First-principles data

According to harmonic transition-state theory on rev-vdW-DF2, decomposition of adsorbed Mo(PF3)3 to adsorbed Mo(PF3)2 and adsorbed PF3 on the Mo(110) surface (remark: this method missed its lab check on barriers; the saddle is mainly another motion than the bond's breaking) has a log10 of the forward rate constant in s⁻¹ (200 °C) of 9.1, a log10 of the forward rate constant in s⁻¹ (300 °C) of 9.8, a log10 of the forward rate constant in s⁻¹ (400 °C) of 10.3 and a log10 of the backward rate constant in s⁻¹ (300 °C, per site at unit coverages) of 1.2. According to r2SCAN on HSE06 geometries, Cr on Al's site in α-Al2O3 (R-3c) (charge 0, spin 3/2, about C3 symmetry, nucleus: Cr with 6 O at 1.94 to 1.99 Å, part of the defect and with the most spin) (remark: not checked against measurements) has a quadrupole coupling eQVzz/h of ⁵³Cr of -1.17 MHz.